Compound, Space group, System, Functional, Remark, Result
YMgNi2Sn2, P-3m1, (10-12) surface, "PET-MAD, on structures that it relaxed and DFT didn't", "on (10−12), nearest to Ni and Y", "NH3 dissociation barrier starting from the gas-phase molecule, with energies and relaxed structures from a machine-learned interatomic potential 0.18 eV; dissociation barrier of adsorbed NH3 (MLIP, on MLIP-relaxed structures) 1.22 eV; transition-state energy ETS for dissociative adsorption of NH3 (ML force field for both relaxation and energies) 0.18 eV"
Ce3P2Te, P-3m1, (10-12) face, "PET-MAD, on structures that it relaxed and DFT didn't", "on (10−12), N next to Ce, H to Ce and P", "NH3 dissociation barrier starting from the gas-phase molecule, with energies and relaxed structures from a machine-learned interatomic potential 0.34 eV; dissociation barrier of adsorbed NH3 (MLIP, on MLIP-relaxed structures) 1.18 eV; transition-state energy ETS for dissociative adsorption of NH3 (ML force field for both relaxation and energies) 0.339 eV; co-adsorption energy of neighbouring NH3 fragments from a machine-learning interatomic potential at its own optimised geometries 0.20 eV"
ZrSiS, P4/nmm, (001) face, "PET-MAD, on structures that it relaxed and DFT didn't", "on (001), N next to Zr, H to S", "NH3 dissociation barrier starting from the gas-phase molecule, with energies and relaxed structures from a machine-learned interatomic potential 1.43 eV; dissociation barrier of adsorbed NH3 (MLIP, on MLIP-relaxed structures) 2.07 eV; transition-state energy ETS for dissociative adsorption of NH3 (ML force field for both relaxation and energies) 1.435 eV; co-adsorption energy of neighbouring NH3 fragments from a machine-learning interatomic potential at its own optimised geometries 1.43 eV"